Simulation summary

## rhombohedral ZnInGaO<sub>4</sub> [R3m], silicon replacing oxygen, site: O, ordered, coordinated by 1 Zn + 3 In, charge +4, Si relaxed off the lattice site, akin to an interstitial adjacent to a vacancy, no free-carrier scattering, 1e20 defects/cm³
r2SCAN + T-matrix and Boltzmann transport results
remark: this method missed its lab check on dopants that give free carriers; the defect's scattering is probably a little low; the real, disordered material conducts heat much less well; rough, as an atom is too loosely held to be harmonic
mode-averaged phonon-defect scattering rate at 0.5 THz with only the interatomic force constants (IFCs) perturbed: 0.54 ns⁻¹
mode-averaged phonon-defect scattering rate at 1 THz with only the interatomic force constants (IFCs) perturbed: 19 ns⁻¹
mode-averaged phonon-defect scattering rate at 1.5 THz with only the interatomic force constants (IFCs) perturbed: 140 ns⁻¹
mode-averaged phonon-defect scattering rate at 2 THz with only the interatomic force constants (IFCs) perturbed: 250 ns⁻¹
mode-averaged phonon-defect scattering rate at 3 THz with only the interatomic force constants (IFCs) perturbed: 140 ns⁻¹
mode-averaged phonon-defect scattering rate at 4 THz with only the interatomic force constants (IFCs) perturbed: 180 ns⁻¹